DFT results

The initial uptake of SiH3Cl with no inhibitor on Si(110), with one H on each top Si atom versus amorphous SiO2 with 4.1 OH per nm² (at 10 Pa precursor) was studied in transition-state theory on ωB97M-V//r2SCAN+rVV10 (no better than guessing on published processes) (remark: r2SCAN+rVV10 missed its lab check on sticking probabilities; first steps on ideal surfaces, not a film's selectivity; one patch of a glass that a learned potential made; the limits are for a further step that takes 1 s or no time; the slab has a lower form; this approach missed its lab check on selectivity), where its lower limit of log10 of the uptake rate on H-terminated Si(110) over that on SiO2 (400 °C) equals -12.3, its lower limit of log10 of the uptake rate on H-terminated Si(110) over that on SiO2 (500 °C) equals -10.6, its lower limit of log10 of the uptake rate on H-terminated Si(110) over that on SiO2 (600 °C) equals -9.3, its upper limit of log10 of the uptake rate on H-terminated Si(110) over that on SiO2 (400 °C) equals -9.1, its upper limit of log10 of the uptake rate on H-terminated Si(110) over that on SiO2 (500 °C) equals -7.9 and its upper limit of log10 of the uptake rate on H-terminated Si(110) over that on SiO2 (600 °C) equals -6.9.